Calculated properties

According to PBEsol, a (001) film of CaMgF4 (about 8 Å thick (on the ordered crystal's own axes), with Cl for the outermost F) has an ionization potential of 7.34 eV. At the r²SCAN level, K-site Ba (Ba(K)) in K2CN2 (potassium cyanamide) [C2/m] (site fraction 1/14) shows a substitution energy of 1.04 eV. At the CHGNet 0.3.0 (machine-learned potential) level, Ca2Ta25C27 [Immm] (dopants on nearby sites) shows an interaction energy of the pair (negative for attraction) of 0.330 eV. At the mTASK level, I-site S (S(I)) in Bi2Se2ClI [P3m1] (site fraction 1/4) shows a net spin moment of the cell of 1.005 μB and a largest spin moment on one atom of 0.274 μB. At the PET-MAD-S 1.6 (machine-learned potential) level, the (100) surface of Al3B2As5 [I-4m2] (7.4 Å film) shows a surface energy of 0.85 J/m². According to rVV10, Te substituting for I (site 2 of 4) in MoI3 [Pmmn] (1 in 24) (remark: doubtful: this method may have relaxed the cell to another structure than the given one) has a substitution energy of 1.35 eV. According to PET-OMat-S+D3(BJ) (machine-learned potential), Cs2InBr2Cl3 [Fmm2] has a volume of 38.2 Å³ per atom. At the SevenNet-l3i5 (machine-learned potential) level, MgAg2SnTeSe3 [Cm] shows a bulk modulus of 41 GPa.